Within transition-state theory on optB88-vdW//r2SCAN+rVV10, the reaction MoO2Cl2 → MoO2Cl* + Cl* at a full inhibitor layer of (dimethylamino)dimethyl(3,3,3-trifluoropropyl)silane (bound by SiMe2(C2H4CF3)(NMe2) → SiC7H15NF3* + ½ H2; 2.0 per nm²), less one molecule per cell, on bare molybdenum(110) (surface cell area 1.54 nm², p = 10 Pa) (remark: not checked against measurements; the product can fall back, so it assumes a further step that takes 1 s; with estimated vibrations) is found to have a base-10 logarithm of the per-site net rate in s⁻¹ at 250 °C, assuming no competing reactions of -1.8, a base-10 logarithm of the per-site net rate in s⁻¹ at 400 °C, assuming no competing reactions of -1.4 and a base-10 logarithm of the per-site net rate in s⁻¹ at 550 °C, assuming no competing reactions of -1.2.

The reaction O-H* + AlH3(NMe3) → O-AlH2(NMe3)* + H2 (AlH3(NMe3) = trihydrido(trimethylamine)aluminium) at a full inhibitor layer of (dimethylamino)trimethylsilane (bound by SiMe3(NMe2) + H* → SiC3H9* + C2H7N; 0.7 per nm²) on amorphous SiO2 with a methylated surface, used as a model of SiOCH, having 2.8 Si-CH3 and 1.4 OH per square nanometer (surface cell area 1.45 nm², p = 10 Pa) was studied in transition-state theory on rev-vdW-DF2//r2SCAN+rVV10 (remark: not checked against measurements; one patch of a glass that a learned potential made; the slab may have a lower form; with estimated vibrations), where its base-10 logarithm of the per-site net rate in s⁻¹ at 150 °C, assuming no competing reactions equals -11.6, its base-10 logarithm of the per-site net rate in s⁻¹ at 250 °C, assuming no competing reactions equals -9.5 and its base-10 logarithm of the per-site net rate in s⁻¹ at 350 °C, assuming no competing reactions equals -8.0.

The reaction [C7H5O2]* + Hf(NMe2)4 → NMe2* + [C7H5O2]Hf(NMe2)3 (Hf(NMe2)4 = tetrakis(dimethylamido)hafnium) at a full inhibitor layer of benzoic acid (bound by PhCOOH + NH2* → C7H5O2* + NH3; 4.3 per nm²) on amorphous Si3N4 with 4.3 NH2 and 4.3 NH per nm² (1.16 nm² cell, gas at 10 Pa) was studied in transition-state theory on rev-vdW-DF2//r2SCAN+rVV10 (remark: not checked against measurements; from a constrained structure, not a true saddle; its edge-sharing tetrahedra may be unusually reactive; one patch of a glass that a learned potential made; the final products' energy is unknown; the slab has a lower form; with estimated vibrations), where its base-10 logarithm of the per-site net rate in s⁻¹ at 150 °C, assuming no competing reactions equals -118.4, its base-10 logarithm of the per-site net rate in s⁻¹ at 250 °C, assuming no competing reactions equals -97.0 and its base-10 logarithm of the per-site net rate in s⁻¹ at 350 °C, assuming no competing reactions equals -82.5.

The reaction RuCpEt(CO)2 → Ru(C5H5)Et(CO)* + CO* (RuCpEt(CO)2 = dicarbonyl(cyclopentadienyl)(ethyl)ruthenium) on bare TiN(100) (1.16 nm² cell, gas at 10 Pa) was studied in transition-state theory on r2SCAN+rVV10 (remark: this method missed its lab check on sticking probabilities; the product can fall back, so it assumes a further step that takes 1 s; with estimated vibrations), where its base-10 logarithm of the per-site net rate in s⁻¹ at 150 °C, assuming no competing reactions equals -7.0, its base-10 logarithm of the per-site net rate in s⁻¹ at 250 °C, assuming no competing reactions equals -5.8, its base-10 logarithm of the per-site net rate in s⁻¹ at 350 °C, assuming no competing reactions equals -6.4 and its base-10 logarithm of the per-site net rate in s⁻¹ at 450 °C, assuming no competing reactions equals -7.7.

Within transition-state theory on optB88-vdW//r2SCAN+rVV10, the reaction O-H* + Hf(NMe2)4 → O-Hf(NMe2)3* + HNMe2 (Hf(NMe2)4 = tetrakis(dimethylamido)hafnium) at a full inhibitor layer of benzotriazole (bound by benzotriazole + OH* → C6H4N3* + H2O; 4.2 per nm²), less one molecule per cell, on a-HfO2 with a surface OH coverage of 6.7 per nm² (surface cell area 1.19 nm², p = 10 Pa) (remark: not checked against measurements; a lower path may exist; a surface atom is drawn up, over an unknown barrier; an unconfirmed saddle; one patch of a glass that a learned potential made; with estimated vibrations) is found to have a base-10 logarithm of the per-site net rate in s⁻¹ at 150 °C, assuming no competing reactions of -20.2, a base-10 logarithm of the per-site net rate in s⁻¹ at 250 °C, assuming no competing reactions of -17.4 and a base-10 logarithm of the per-site net rate in s⁻¹ at 350 °C, assuming no competing reactions of -15.4.

The reaction [C4H9S]* + SiH(NMe2)3 → NMe2* + [C4H9S]SiH(NMe2)2 (SiH(NMe2)3 = tris(dimethylamino)silane) at a full inhibitor layer of butanethiol (bound by BuSH → C4H9S* + ½ H2; 6.1 per nm²) on bare copper(111) (surface cell area 1.48 nm², p = 10 Pa) was studied in transition-state theory on optB88-vdW//r2SCAN+rVV10 (remark: not checked against measurements; a surface atom is drawn up, over an unknown barrier; an inhibitor lifts off the surface, over an unknown barrier; from a constrained structure, not a true saddle; the final products' energy is unknown; with estimated vibrations), where its base-10 logarithm of the per-site net rate in s⁻¹ at 150 °C, assuming no competing reactions equals -51.3, its base-10 logarithm of the per-site net rate in s⁻¹ at 250 °C, assuming no competing reactions equals -41.9 and its base-10 logarithm of the per-site net rate in s⁻¹ at 350 °C, assuming no competing reactions equals -35.5.

Within transition-state theory on HSE06-D3(BJ)//r2SCAN+rVV10, the reaction Si-H* + MoOCl4 → Si-MoOCl3* + HCl on Si(100)-(2×1), with one NH2 and one H on each dimer, and every NH2 on the same side of the row (1.18 nm² cell, gas at 10 Pa) (remark: r2SCAN+rVV10 missed its lab check on sticking probabilities; an electron probably moves on adsorption; with estimated vibrations) is found to have a base-10 logarithm of the per-site net rate in s⁻¹ at 150 °C, assuming no competing reactions of 0.1, a base-10 logarithm of the per-site net rate in s⁻¹ at 250 °C, assuming no competing reactions of 2.3, a base-10 logarithm of the per-site net rate in s⁻¹ at 350 °C, assuming no competing reactions of 3.4 and a base-10 logarithm of the per-site net rate in s⁻¹ at 450 °C, assuming no competing reactions of 3.0.

The reaction O-[C3H9Si]* + ZnEt2 → O-ZnEt* + [C3H9Si]Et (ZnEt2 = diethylzinc) at a full inhibitor layer of (dimethylamino)trimethylsilane (bound by SiMe3(NMe2) + H* → SiC3H9* + C2H7N; 2.7 per nm²), less one molecule per cell, on amorphous Al2O3 with 7.2 OH per nm² (1.11 nm² cell, gas at 10 Pa) was studied in transition-state theory on optB88-vdW//r2SCAN+rVV10 (remark: not checked against measurements; one patch of a glass that a learned potential made; the slab has a lower form; with estimated vibrations), where its base-10 logarithm of the per-site net rate in s⁻¹ at 150 °C, assuming no competing reactions equals -16.6, its base-10 logarithm of the per-site net rate in s⁻¹ at 250 °C, assuming no competing reactions equals -13.0 and its base-10 logarithm of the per-site net rate in s⁻¹ at 350 °C, assuming no competing reactions equals -11.1.

Within transition-state theory on rev-vdW-DF2//r2SCAN+rVV10, the reaction Ru(tmm)(CO)3 → C7H5O3Ru* + H* (by C-H scission; Ru(tmm)(CO)3 = tricarbonyl(trimethylenemethane)ruthenium) at a full inhibitor layer of (dimethylamino)trimethylsilane (bound by SiMe3(NMe2) → SiC5H14N* + ½ H2; 2.0 per nm²), less one molecule per cell, on bare Rh(111) (0.99 nm² cell, gas at 10 Pa) (remark: not checked against measurements; assumes that the H is carried off; crowded by its periodic images; its electronic state is in doubt; r2SCAN+rVV10's magnetism here may be an artefact; with estimated vibrations) is found to have a base-10 logarithm of the per-site net rate in s⁻¹ at 150 °C, assuming no competing reactions of 4.2, a base-10 logarithm of the per-site net rate in s⁻¹ at 250 °C, assuming no competing reactions of 4.2 and a base-10 logarithm of the per-site net rate in s⁻¹ at 350 °C, assuming no competing reactions of 4.1.

Within transition-state theory on ωB97M-V//r2SCAN+rVV10, the reaction Ru(C6H6)(chd·H)* + H2 → RuH(C6H6)* + chd·H2 on amorphous WO3 with 4.1 OH per nm² (a model of tungsten's native oxide), carrying the product of O-H* + Ru(C6H6)(chd) → O-Ru(C6H6)(chd·H)* (surface cell area 1.46 nm², p = 10 Pa) (remark: not checked against measurements; a lower path may exist; one patch of a glass that a learned potential made; other bonds change too; with estimated vibrations) is found to have a base-10 logarithm of the per-site net rate in s⁻¹ at 150 °C, assuming no competing reactions of -1.3, a base-10 logarithm of the per-site net rate in s⁻¹ at 250 °C, assuming no competing reactions of -0.3, a base-10 logarithm of the per-site net rate in s⁻¹ at 350 °C, assuming no competing reactions of 0.5 and a base-10 logarithm of the per-site net rate in s⁻¹ at 450 °C, assuming no competing reactions of 1.1.

Within transition-state theory on optB88-vdW//r2SCAN+rVV10, the reaction Ru(acac)2(CO)2 → Ru(acac)2(CO)* + CO* (Ru(acac)2(CO)2 = bis(acetylacetonato)dicarbonylruthenium) at a full inhibitor layer of bis(dimethylamino)dimethylsilane (bound by SiMe2(NMe2)2 → SiC6H17N2* + ½ H2; 1.9 per nm²), less one molecule per cell, on bare Ru(0001) (1.57 nm² cell, gas at 10 Pa) (remark: not checked against measurements; the product can fall back, so it assumes a further step that takes 1 s; with estimated vibrations) is found to have a base-10 logarithm of the per-site net rate in s⁻¹ at 150 °C, assuming no competing reactions of 4.1, a base-10 logarithm of the per-site net rate in s⁻¹ at 250 °C, assuming no competing reactions of 3.8 and a base-10 logarithm of the per-site net rate in s⁻¹ at 350 °C, assuming no competing reactions of 3.5.

Within transition-state theory on HSE06-D3(BJ)//r2SCAN+rVV10, the reaction Ru(chd)(CO)2* + H2 → RuH(CO)2(chd·H)* on hydroxylated monoclinic ZrO2(-111), with 4.5 bridging OH per nm², carrying the product of Ru(chd)(CO)3 → Ru(chd)(CO)2* + CO (1.33 nm² cell, gas at 10 Pa) (remark: not checked against measurements; other bonds change too; the adsorbed and transition states count from slightly different forms of the surface; the path runs on past a lower product; the product can fall back, so it assumes a further step that takes 1 s; the reference surface relaxed to a lower form; the saddle may be that of another motion; with estimated vibrations) is found to have a base-10 logarithm of the per-site net rate in s⁻¹ at 150 °C, assuming no competing reactions of -16.0, a base-10 logarithm of the per-site net rate in s⁻¹ at 250 °C, assuming no competing reactions of -14.9, a base-10 logarithm of the per-site net rate in s⁻¹ at 350 °C, assuming no competing reactions of -14.1 and a base-10 logarithm of the per-site net rate in s⁻¹ at 450 °C, assuming no competing reactions of -13.5.

Within transition-state theory on HSE06-D3(BJ)//r2SCAN+rVV10, the reaction Mo(CO)6 → MoC6O6* (in which the surface's O-H bond parts) on wurtzite-phase ZnO(0001) hydroxylated to a coverage of 5.6 bridge-bonded OH per nm² (surface cell area 1.08 nm², p = 10 Pa) (remark: r2SCAN+rVV10 missed its lab check on sticking probabilities; the polar slab has an unscreened field; the product can fall back, so it assumes a further step that takes 1 s) is found to have a base-10 logarithm of the per-site net rate in s⁻¹ at 150 °C, assuming no competing reactions of 2.0, a base-10 logarithm of the per-site net rate in s⁻¹ at 250 °C, assuming no competing reactions of -0.1, a base-10 logarithm of the per-site net rate in s⁻¹ at 350 °C, assuming no competing reactions of -2.5 and a base-10 logarithm of the per-site net rate in s⁻¹ at 450 °C, assuming no competing reactions of -4.2.

The reaction [C6H6N]* + HfCp2Cl2 → Cl* + [C6H6N]Hf(C5H5)2Cl* (HfCp2Cl2 = dichlorobis(cyclopentadienyl)hafnium) at a full inhibitor layer of aniline (bound by aniline → C6H6N* + ½ H2; 2.7 per nm²) on bare tungsten(110) (surface cell area 1.48 nm², p = 10 Pa) was studied in transition-state theory on rev-vdW-DF2//r2SCAN+rVV10 (remark: not checked against measurements; an unconfirmed saddle; the product can fall back, so it assumes a further step that takes 1 s; with estimated vibrations), where its base-10 logarithm of the per-site net rate in s⁻¹ at 150 °C, assuming no competing reactions equals -9.0, its base-10 logarithm of the per-site net rate in s⁻¹ at 250 °C, assuming no competing reactions equals -8.0 and its base-10 logarithm of the per-site net rate in s⁻¹ at 350 °C, assuming no competing reactions equals -8.9.

The reaction Ru(tmm)(CO)3 → Ru(tmm)(CO)2* + CO (Ru(tmm)(CO)3 = tricarbonyl(trimethylenemethane)ruthenium) at a full inhibitor layer of butanethiol (bound by BuSH + OH* → C4H9S* + H2O; 4.1 per nm²) on amorphous MoO3 with 4.1 OH per nm² (a model of molybdenum's native oxide) (1.46 nm² cell, gas at 10 Pa) was studied in transition-state theory on r2SCAN+rVV10 (remark: not checked against measurements; an unconfirmed saddle; one patch of a glass that a learned potential made; the separated products may be too high; with estimated vibrations), where its base-10 logarithm of the per-site net rate in s⁻¹ at 150 °C, assuming no competing reactions equals -24.4, its base-10 logarithm of the per-site net rate in s⁻¹ at 250 °C, assuming no competing reactions equals -19.7 and its base-10 logarithm of the per-site net rate in s⁻¹ at 350 °C, assuming no competing reactions equals -16.4.

The reaction Mo(C6H6)(C6H6·H)* + H2 → MoH(C6H6)(C6H6·H)* + H* (with that H on an atom that held the fragment) on amorphous Ta2O5 with 4.7 OH per nm², functionalized by Mo(C6H6)2 through O-H* + Mo(C6H6)2 → O-Mo(C6H6)(C6H6·H)* (surface cell area 1.27 nm², p = 10 Pa) was studied in transition-state theory on ωB97M-V//r2SCAN+rVV10 (remark: not checked against measurements; a by-product's leaving isn't counted; a lower path may exist; a product has no bond to the surface, and might desorb; one patch of a glass that a learned potential made; other bonds change too; the product can fall back, so it assumes a further step that takes 1 s; the slab has a lower form; with estimated vibrations), where its base-10 logarithm of the per-site net rate in s⁻¹ at 150 °C, assuming no competing reactions equals -11.6, its base-10 logarithm of the per-site net rate in s⁻¹ at 250 °C, assuming no competing reactions equals -10.8, its base-10 logarithm of the per-site net rate in s⁻¹ at 350 °C, assuming no competing reactions equals -10.7 and its base-10 logarithm of the per-site net rate in s⁻¹ at 450 °C, assuming no competing reactions equals -10.6.

The reaction O-H* + Ru(PhEt)(Et-chd) → O-Ru(PhEt)(Et-chd·H)* (Ru(PhEt)(Et-chd) = (1-ethyl-1,4-cyclohexadiene)(ethylbenzene)ruthenium) on amorphous Si2N2O with 1.7 NH2, 3.4 OH and 3.4 NH per nm² (1.18 nm² cell, gas at 10 Pa) was studied in transition-state theory on r2SCAN+rVV10 (remark: this method missed its lab check on sticking probabilities; a lower path may exist; its edge-sharing tetrahedra may be unusually reactive; one patch of a glass that a learned potential made; the product can fall back, so it assumes a further step that takes 1 s; the slab has a lower form), where its base-10 logarithm of the per-site net rate in s⁻¹ at 150 °C, assuming no competing reactions equals -11.6, its base-10 logarithm of the per-site net rate in s⁻¹ at 250 °C, assuming no competing reactions equals -12.5, its base-10 logarithm of the per-site net rate in s⁻¹ at 350 °C, assuming no competing reactions equals -13.1 and its base-10 logarithm of the per-site net rate in s⁻¹ at 450 °C, assuming no competing reactions equals -13.5.

Within transition-state theory on r2SCAN+rVV10, the reaction [C5H4N]* + Ru(tmm)(CO)3 → [C5H4N]Ru(tmm)(CO)2* + CO (Ru(tmm)(CO)3 = tricarbonyl(trimethylenemethane)ruthenium) at a full inhibitor layer of pyridine (bound by pyridine → C5H4N* + ½ H2; 4.2 per nm²), less one molecule per cell, on bare Pt(111) (1.67 nm² cell, gas at 10 Pa) (remark: not checked against measurements; from a constrained structure, not a true saddle; the final products' energy is unknown; with estimated vibrations) is found to have a base-10 logarithm of the per-site net rate in s⁻¹ at 150 °C, assuming no competing reactions of -38.4, a base-10 logarithm of the per-site net rate in s⁻¹ at 250 °C, assuming no competing reactions of -31.4 and a base-10 logarithm of the per-site net rate in s⁻¹ at 350 °C, assuming no competing reactions of -26.7.

Within transition-state theory on r2SCAN+rVV10, the reaction Si-H* + MoF6 → Si-F* + MoHF5 on Si0.5Ge0.5(100)-(2×1), with one H on each dimer atom (1.22 nm² cell, gas at 10 Pa) (remark: this method missed its lab check on sticking probabilities; an electron probably moves on adsorption; one random arrangement of the alloy; the path was followed in a higher electronic state) is found to have a base-10 logarithm of the per-site net rate in s⁻¹ at 150 °C, assuming no competing reactions of -3.9, a base-10 logarithm of the per-site net rate in s⁻¹ at 250 °C, assuming no competing reactions of -3.2, a base-10 logarithm of the per-site net rate in s⁻¹ at 350 °C, assuming no competing reactions of -2.6 and a base-10 logarithm of the per-site net rate in s⁻¹ at 450 °C, assuming no competing reactions of -2.2.

Within transition-state theory on ωB97M-V//r2SCAN+rVV10, the reaction O-H* + HfCl4 → O-HfCl3* + HCl at a full inhibitor layer of butanethiol (bound by BuSH + OH* → C4H9S* + H2O; 5.8 per nm²) on hydroxylated hexagonal La2O3(0001), with 10.0 OH per nm² (1.20 nm² cell, gas at 10 Pa) (remark: not checked against measurements; a higher saddle may lie on the way; from a constrained structure, not a true saddle; other bonds change too; the slab has a lower form; the surface has many forms, and lower ones may exist; with estimated vibrations) is found to have a base-10 logarithm of the per-site net rate in s⁻¹ at 150 °C, assuming no competing reactions of -18.9, a base-10 logarithm of the per-site net rate in s⁻¹ at 250 °C, assuming no competing reactions of -15.4 and a base-10 logarithm of the per-site net rate in s⁻¹ at 350 °C, assuming no competing reactions of -13.0.

The reaction [C4H9S]* + CoCp2 → C5H5* + [C4H9S]Co(C5H5) (CoCp2 = bis(cyclopentadienyl)cobalt) at a full inhibitor layer of butanethiol (bound by BuSH → C4H9S* + ½ H2; 6.1 per nm²), less one molecule per cell, on bare Co(0001) (1.47 nm² cell, gas at 10 Pa) was studied in transition-state theory on r2SCAN+rVV10 (remark: not checked against measurements; a structure isn't fully relaxed; an inhibitor lifts off the surface, over an unknown barrier; from a constrained structure, not a true saddle; its electronic state is in doubt; the final products' energy is unknown; with estimated vibrations), where its base-10 logarithm of the per-site net rate in s⁻¹ at 150 °C, assuming no competing reactions equals -27.5, its base-10 logarithm of the per-site net rate in s⁻¹ at 250 °C, assuming no competing reactions equals -22.5 and its base-10 logarithm of the per-site net rate in s⁻¹ at 350 °C, assuming no competing reactions equals -19.1.

The reaction MoO2Cl2 → MoO2Cl* + Cl* on clean WC(0001) (W-terminated) (surface cell area 0.88 nm², p = 10 Pa) was studied in transition-state theory on r2SCAN+rVV10 (remark: this method missed its lab check on sticking probabilities; a bond of the adsorbed molecule is much longer than in the gas; a lower, reacted state exists; a structure isn't fully relaxed; an upper limit; no saddle was found), where its base-10 logarithm of the per-site net rate in s⁻¹ at 150 °C, assuming no competing reactions equals 4.3, its base-10 logarithm of the per-site net rate in s⁻¹ at 250 °C, assuming no competing reactions equals 4.2, its base-10 logarithm of the per-site net rate in s⁻¹ at 350 °C, assuming no competing reactions equals 4.2 and its base-10 logarithm of the per-site net rate in s⁻¹ at 450 °C, assuming no competing reactions equals 4.1.

The reaction Ge2H6 → GeH3* + GeH3* on bare Ge(100) in the p(2×2) buckled-dimer reconstruction (surface cell area 1.28 nm², p = 10 Pa) was studied in transition-state theory on optB88-vdW//r2SCAN+rVV10 (remark: r2SCAN+rVV10 missed its lab check on sticking probabilities; a lower path may exist; an approximate top, which may be no true saddle), where its base-10 logarithm of the per-site net rate in s⁻¹ at 150 °C, assuming no competing reactions equals -0.5, its base-10 logarithm of the per-site net rate in s⁻¹ at 250 °C, assuming no competing reactions equals -0.3, its base-10 logarithm of the per-site net rate in s⁻¹ at 350 °C, assuming no competing reactions equals -0.2 and its base-10 logarithm of the per-site net rate in s⁻¹ at 450 °C, assuming no competing reactions equals -0.2.

The reaction Mo(CO)6 → Mo(CO)5* + CO on GaN(0001) with 3/4 ML OH and 1/4 ML H2O on the top-layer Ga atoms (surface cell area 1.05 nm², p = 10 Pa) was studied in transition-state theory on optB88-vdW//r2SCAN+rVV10 (remark: r2SCAN+rVV10 missed its lab check on sticking probabilities; the polar slab has an unscreened field; the slab has a lower form), where its base-10 logarithm of the per-site net rate in s⁻¹ at 150 °C, assuming no competing reactions equals -10.8, its base-10 logarithm of the per-site net rate in s⁻¹ at 250 °C, assuming no competing reactions equals -8.8, its base-10 logarithm of the per-site net rate in s⁻¹ at 350 °C, assuming no competing reactions equals -7.4 and its base-10 logarithm of the per-site net rate in s⁻¹ at 450 °C, assuming no competing reactions equals -6.3.

The reaction [C4H9S]* + Ru(EtCp)2 → EtCp* + [C4H9S]Ru(EtCp) (Ru(EtCp)2 = bis(ethylcyclopentadienyl)ruthenium) at a full inhibitor layer of butanethiol (bound by BuSH + OH* → C4H9S* + H2O; 3.8 per nm²) on amorphous RuO2 film on Ru(0001) bearing 3.8 OH/nm² (model of the native oxide on Ru) (surface cell area 1.57 nm², p = 10 Pa) was studied in transition-state theory on rev-vdW-DF2//r2SCAN+rVV10 (remark: not checked against measurements; its electronic state is in doubt; no saddle was found; one patch of a glass that a learned potential made; the products lie above the transition state; with estimated vibrations), where its base-10 logarithm of the per-site net rate in s⁻¹ at 150 °C, assuming no competing reactions equals -34.8, its base-10 logarithm of the per-site net rate in s⁻¹ at 250 °C, assuming no competing reactions equals -27.3 and its base-10 logarithm of the per-site net rate in s⁻¹ at 350 °C, assuming no competing reactions equals -22.2.

Within transition-state theory on rev-vdW-DF2//r2SCAN+rVV10, the reaction HfCp(OMe)3 → Hf(OMe)3* + C5H5* (HfCp(OMe)3 = (cyclopentadienyl)trimethoxohafnium) on clean C54-TiSi2(001) (surface cell area 1.57 nm², p = 10 Pa) (remark: this method missed its lab check on sticking probabilities; a higher saddle may lie on the way; other bonds change too; the product can fall back, so it assumes a further step that takes 1 s; the saddle may be that of another motion; the slab has a lower form; with estimated vibrations) is found to have a base-10 logarithm of the per-site net rate in s⁻¹ at 150 °C, assuming no competing reactions of -0.8, a base-10 logarithm of the per-site net rate in s⁻¹ at 250 °C, assuming no competing reactions of -0.5, a base-10 logarithm of the per-site net rate in s⁻¹ at 350 °C, assuming no competing reactions of -0.3 and a base-10 logarithm of the per-site net rate in s⁻¹ at 450 °C, assuming no competing reactions of -0.1.

Within transition-state theory on optB88-vdW//r2SCAN+rVV10, the reaction MoO2Cl2 → MoO2Cl* + Cl* at a full inhibitor layer of 3-hexyne (bound by hexyne + H* → C6H11*; 2.8 per nm²) on w-CoO(0001) with a bridging OH density of 5.7 × 10¹⁴ cm⁻² (Co native oxide model) (surface cell area 1.40 nm², p = 10 Pa) (remark: not checked against measurements; from a constrained structure, not a true saddle; other bonds change too; the top may be a constrained point on the way into the layer; this method nearly closes the oxide's gap; with estimated vibrations) is found to have a base-10 logarithm of the per-site net rate in s⁻¹ at 250 °C, assuming no competing reactions of -8.6, a base-10 logarithm of the per-site net rate in s⁻¹ at 400 °C, assuming no competing reactions of -6.9 and a base-10 logarithm of the per-site net rate in s⁻¹ at 550 °C, assuming no competing reactions of -6.6.